Computed values

| compound | space group | theory | net spin moment [μB/atom] |
|---|---|---|---|
| SrCe2Se4 | I-42d | r2SCAN+rVV10 | 0.00 |
| Hf2FePd9 | P4/mmm, no. 123 | r²SCAN | 0.00 |